At the r²SCAN+SOC level, NaBiMgCl6 (space group P-31c) shows a valence spin splitting of 0.00 meV, a valence spin splitting coefficient α of 0.00 eV Å, a conduction spin splitting of 0.00 meV and a conduction spin splitting coefficient α of 0.00 eV Å.

According to r²SCAN+SOC, Ba4BiO8Sb (space group Cmmm) has a valence spin splitting of 0.00 meV, a valence spin splitting coefficient α of 0.00 eV Å, a conduction spin splitting of 0.00 meV and a conduction spin splitting coefficient α of 0.00 eV Å.

According to r²SCAN+SOC, C11H9F2NO3 (space group P2_1) has a valence spin splitting of 1 meV and a conduction spin splitting of 0.00 meV.

At the r²SCAN+SOC level, C13H13ClN2O (space group P-1) shows a valence spin splitting of 0.00 meV, a valence spin splitting coefficient α of 0.00 eV Å, a conduction spin splitting of 0.00 meV and a conduction spin splitting coefficient α of 0.00 eV Å.

At the r²SCAN+SOC level, C6H10S2 (space group P2_1/c) shows a valence spin splitting of 0.00 meV, a valence spin splitting coefficient α of 0.00 eV Å, a conduction spin splitting of 0.00 meV and a conduction spin splitting coefficient α of 0.00 eV Å.

According to r²SCAN+SOC, C11H11BrN2O2S (space group P-1) has a valence spin splitting of 0.00 meV, a valence spin splitting coefficient α of 0.00 eV Å, a conduction spin splitting of 0.00 meV and a conduction spin splitting coefficient α of 0.00 eV Å.

According to r²SCAN+SOC, Br6InSbTl2 (space group R3) has a valence spin splitting of 20 meV, a valence spin splitting coefficient α of 0.32 eV Å, a conduction spin splitting of 260 meV and a conduction spin splitting coefficient α of 1.2 eV Å.

At the r²SCAN+SOC level, Cs5AgO2Se (space group P4/mmm) shows a valence spin splitting of 0.00 meV, a valence spin splitting coefficient α of 0.00 eV Å, a conduction spin splitting of 0.00 meV and a conduction spin splitting coefficient α of 0.00 eV Å.

According to r²SCAN+SOC, B2K3O12Ta3 (space group P-62m) has a valence spin splitting of 0.00 meV and a conduction spin splitting of 0.00 meV.

According to r²SCAN+SOC, Bi6Ti3TeO18 (space group P1) has a valence spin splitting of 8 meV, a conduction spin splitting of 5 meV and a conduction spin splitting coefficient α of 0.19 eV Å.

According to r²SCAN+SOC, C10H12N4O (space group P2/c) has a valence spin splitting of 0.00 meV, a valence spin splitting coefficient α of 0.00 eV Å, a conduction spin splitting of 0.00 meV and a conduction spin splitting coefficient α of 0.00 eV Å.

According to r²SCAN+SOC, CaGeS2 (space group Pmn2_1) has a valence spin splitting of 3 meV and a conduction spin splitting of 47 meV.